First-principles data

Compound, Space group, Case, Method, Remark, Result
gas-phase dissociation SnMe2Et → SnMe2 + C2H5, -, -, CCSD(T)//ωB97X-D3(BJ), not checked against measurements, BDE(0 K) 1.49 eV
bare (111) face of copper, -, "inhibitor layer of pentanenitrile (bound by BuCN → C5H8N* + ½ H2), slab cell with a surface area of 1.48 nm²", RPBE//r²SCAN+rVV10, r2SCAN+rVV10 missed its lab check on layers' densities and losses; this layer may not form, incremental reaction energy per molecule from 4 to 4.7 molecules per nm² 1.08 eV; incremental reaction energy per molecule from 4.7 to 5.4 molecules per nm² 2.22 eV
m-HfO2, -, "tungsten on the hafnium site (W_Hf), charge 0, spin 1, about C1 symmetry, nucleus: O with 2 Hf at 2.04 to 2.11 Å and 1 W at 2.06 Å, 2.06 Å from the atom with the most spin", hybrid DFT (HSE06), -, ¹⁷O HFC principal value A_ii (lowest in magnitude) 2.90 MHz; oxygen-17 hyperfine interaction tensor eigenvalue with the middle absolute value -4.10 MHz; oxygen-17 hyperfine interaction tensor eigenvalue farthest from zero 7.71 MHz; core-polarization contribution to the ¹⁷O isotropic hyperfine coupling constant 2.58 MHz
MoO2Br2* dissociation to MoOBr2* + O* on H/Mo(110) with 10.7 H atoms/nm², -, lateral cell area: 1.12 nm², optB88-vdW//rev-vdW-DF2, "the same calculation in rev-vdW-DF2 missed its lab check on clean surfaces' barriers; it may split as it lands; the layer rearranges into a higher form than its reference, and a lower one may exist", barrier height from the adsorbed reactant to the transition state 0.45 eV
5-atom Cu cluster on Ge(100)-(2×1):H with one H on each dimer atom, -, "most stable configuration found, no reaction with the surface", rev-vdW-DF2, the same calculation in r2SCAN+rVV10 missed its lab check; an atom lies within the surface; includes the cost of raising sunken adatoms to the surface; rests on an intact structure that is metastable against reacting with the surface, energy gain per atom on clustering of isolated adatoms (positive if clustering is favourable) 0.75 eV
AlHMe2 adsorbed on bare NiAl(110), -, "adsorbed without dissociation, 1.08/nm²", r²SCAN+rVV10, "this method missed its lab check; partly dissociated, with a bond stretched by over 18%; counts from the monomer, though the vapour can be largely dimers", adsorption energy (negative if bound) -2.07 eV
"TiN (100), bare", -, "MoO2Cl2 adsorbed on a full inhibitor layer of benzotriazole (bound by benzotriazole → C6H4N3* + ½ H2; 5.0 per nm²), less one molecule per cell,, slab cell with a surface area of 1.78 nm²", optB88-vdW//r²SCAN+rVV10, not checked against measurements; it binds more strongly between the inhibitors; its electronic state is in doubt, ΔE_ads for the molecularly adsorbed state (negative = stable) -0.51 eV
low-density amorphous InGaZnO4 (5.53 g/cm³), -, "O atom (bonded to 3 Ga; 2.79 Å from the defect) at an O vacancy holding one H (charge +1; as H on metal; the missing O was bonded to 1 In, 1 Ga and 1 Zn; nearest metals Zn at 1.9 Å, In at 2.1 Å, Ga at 2.7 Å, Zn at 3.4 Å and Zn at 3.4 Å)", DFT (r2SCAN), "not checked against measurements; a learned potential made the glass; includes a lasting rearrangement of the glass; without the cell's charged background, about 0.2 eV higher per unit of positive charge; with the core hole its sign may differ", initial-state O 1s binding energy relative to the average for oxygen in the defect-free film 0.40 eV; initial-state O 1s core-level binding energy shift relative to the same atom in the defect-free structure 0.00 eV
t-PbTiO3(001) (space group P4mm) between TiN(001) electrodes in short circuit, -, "16 cation planes thick, ending in TiO2 below and PbO above, rock-salt TiN strained to fit the film, abrupt single-domain model, polarized away from the top interface, at the interface that the polarization points toward", r²SCAN+rVV10, not checked against measurements; the electrode is strained by up to 8.1%, O(film)–Ti(electrode) contacts per unit interface area 13.3 per nm²; shortest O(film)–Ti(electrode) distance 2.04 Å; average O(film)–Ti(electrode) bond length 2.05 Å; Ti(film)–N(electrode) contacts per unit interface area 6.6 per nm²; shortest Ti(film)–N(electrode) distance 2.11 Å; average Ti(film)–N(electrode) bond length 2.11 Å
one N2 molecule on free-standing graphene with a divacancy whose 4 rim atoms are replaced by O, -, at the penetration transition state, r²SCAN+rVV10, -, out-of-plane distance of the mass center from the middle plane of the sheet 0.00 Å; in-plane distance from the molecule's centre of mass to the defect centre 0.00 Å; acute angle between the molecule's axis and the sheet's normal 26 degrees; net charge of the molecule from Bader analysis -0.02 e; d_min(N_mol–O_sheet) 2.30 Å; N-N bond length in the molecule 1.097 Å
"NH2- and NH-covered beta-phase Si3N4(0001) (6.0 and 6.0 per nm², respectively)", -, "Hf atom (in C3H9HfO3; bonded to 3 O, and to 4 N of the surface) of the adsorbed product of the step N-H* + Hf(OMe)4 → N-Hf(OMe)3* + MeOH, adsorption density 0.67 nm⁻²", PBEsol ΔSCF on r²SCAN+rVV10 geometries, not checked against measurements; the product may have lower forms; less sure for a transition metal in a compound, core-level Hf 4f7/2 binding-energy shift (relative to Hf bonded to 4 O in gaseous Hf(OMe)4) -2.04 eV
clean monoclinic ZrO2(-111) surface, -, "C atom (in C5HF6O2; bonded to O and 2 C; one of 2 alike) of reacted hexafluoroacetylacetone (enol) (split into C5HF6O2 (on Zr) and H (on O)), adsorption density 0.75 nm⁻²", r²SCAN on r²SCAN+rVV10 geometries, "other products may be lower; less sure, as electrons probably drifted into a level that the hole pulls down", "q_Bader(C) with the core hole (hole charge included) -0.23 e; number of electrons gained by the adsorbate on core-hole formation from Bader analysis, which overestimates the charge transfer 0.27"
isolated Ar⁰–Lu⁰ atom pair, -, "lowest state found, referenced to the free atoms", scalar-relativistic r²SCAN, not checked against measurements, interaction energy ΔE_int at 1.3 Å 42.58 eV; interaction energy ΔE_int at 1.4 Å 29.53 eV; interaction energy ΔE_int at 1.5 Å 20.57 eV; interaction energy ΔE_int at 1.6 Å 14.34 eV; interaction energy ΔE_int at 1.8 Å 6.941 eV; interaction energy ΔE_int at 2 Å 3.386 eV
BO(a) → B(a) + O(a) dissociation step on the Ru(10-15) facet, -, -, harmonic transition-state theory on r²SCAN+rVV10//rev-vdW-DF2, "the same calculation in rev-vdW-DF2 missed its lab check on barriers; the barrier may be too low, as DFT didn't follow the whole path", "log10(k_f/s⁻¹) at 200 °C -5.0; log10(k_f/s⁻¹) at 300 °C -1.9; log10(k_f/s⁻¹) at 400 °C 0.2; log10(k_rev/s⁻¹) at 300 °C, per site at unit coverages 1.6"
θ-CuAl2 with Ru substituted on Al sites at the (101)[010] symmetric tilt grain boundary, -, "solute at the Al site with the most free volume, 1 atom per 0.92 nm²", DFT (r2SCAN), not checked against measurements; a lower structure of the clean boundary exists, segregation energy relative to a substitutional site in bulk CuAl2 (negative = favorable segregation) 0.00 eV
non-crystalline SiO2 carrying 4.1 OH per nm² of surface, -, "F atom (bonded to Si) of intact adsorbed SiF2, adsorption density 0.69 nm⁻²", r²SCAN ΔSCF on r²SCAN+rVV10 geometries, "not checked against measurements; one small patch, and a learned potential made the glass; the surface is metastable, as it has a lower form; at best metastable, as a reacted form is lower", F 1s binding energy minus that of F bonded to Si in gaseous SiF2 -1.97 eV; initial-state term of ΔE_B(F 1s) relative to F attached to Si in SiF2 gas -1.05 eV; final-state term of ΔBE(F 1s) vs. gas-phase SiF2 (reference F bonded to Si) -0.92 eV
"gaseous (benzene)(1,3-cyclohexadiene)ruthenium (Ru(C6H6)(chd))", -, "C atom (bonded to H, 2 C and Ru; C-C 1.41 to 1.42 Å, C-Ru 2.24 Å; one of 6 alike), isolated molecule", PBEsol ΔSCF on r²SCAN+rVV10 geometries, "its lab check passed, but lacked some of these elements", "C 1s binding energy (referenced to the vacuum level, calibrated to one measured line) 290.36 eV; C 1s chemical shift referenced to the carbon atom bonded to 4 H in the free CH4 molecule -0.48 eV"
diamond cubic Si, Fd-3m, "Ga on Si's site next to interstitial C, charge 0, spin 1/2, about C2v symmetry, nucleus: C with 2 Si at 1.82 Å and 1 Ga at 1.92 Å, part of the defect and with the most spin", DD-PBE0 on HSE06 geometries, -, A_iso(¹³C) 49.8 MHz; dipolar ¹³C hyperfine coupling constant T (A∥ = a_iso + 2T) 48.3 MHz; N↑ − N↓ in the atom's Voronoi cell 0.552 electrons
isolated Cr⁰–Sn⁰ atom pair, -, "lowest state found, referenced to the free atoms", scalar-relativistic r²SCAN, not checked against measurements, interaction energy ΔE_int at 0.7 Å 604.7 eV; interaction energy ΔE_int at 0.8 Å 370.1 eV; interaction energy ΔE_int at 0.9 Å 239.8 eV; interaction energy ΔE_int at 1 Å 159.7 eV; interaction energy ΔE_int at 1.1 Å 106.5 eV; interaction energy ΔE_int at 1.2 Å 70.52 eV
gas-phase reaction Al(Me-amd)(C2H5)2 → AlH(Me-amd)(C2H5) + C2H4, -, "Me-amd: N,N'-dimethylacetamidinate", RPBE//PBE0-D3(BJ), the same calculation in ωB97M-V missed its lab check, ΔH_r(T = 298 K) 93.2 kJ mol⁻¹
gaseous TaO2F, -, name: fluorodioxotantalum, binary-encounter-Bethe (BEB) theory on Hartree-Fock orbitals with an ωB97M-V threshold, not checked against measurements; Hartree-Fock's electronic state may differ from DFT's, "k_ion (Maxwellian electrons, k_BT = 2 eV) 7.9e-17 m³/s; k_ion (Maxwellian electrons, k_BT = 3 eV) 8.4e-16 m³/s; k_ion (Maxwellian electrons, k_BT = 5 eV) 6.8e-15 m³/s; k_ion (Maxwellian electrons, k_BT = 10 eV) 4.2e-14 m³/s"
wurtzite AlN co-doped with In (16.7% of cation sites) and Gd (16.7% of cation sites), -, "zero stress, single Al32In8Gd8N48 SQS, monodomain state", DFT (r2SCAN), not checked against measurements, "piezoelectric constant e33 1.46 C/m2; piezoelectric constant e31 -0.60 C/m2; piezoelectric constant e15 -0.40 C/m2; thin-film piezoelectric stress constant e31,f (clamped) -1.17 C/m2"
amorphous indium zinc oxide (1:3 In:Zn) with one O replaced by N, -, "O site originally coordinated by four Zn atoms at 1.96, 1.96, 2.00 and 2.05 Å", DD-PBE0, "a learned potential made the glass; not checked against measurements, and a related check on crystals missed; a single hole may be bound too weakly; one site in one model", correlation energy U 0.28 eV
gaseous zirconium tetraiodide (ZrI4), -, "I atom (bonded to Zr; one of 4 alike), free molecule", HSE06 ΔSCF on r²SCAN+rVV10 geometries, "its lab check passed, but lacked some of these elements", "I 3d5/2 binding energy (referenced to the vacuum level, calibrated to one measured line) 626.26 eV; I 3d5/2 binding energy minus that of I bonded to H in gaseous HI -1.30 eV"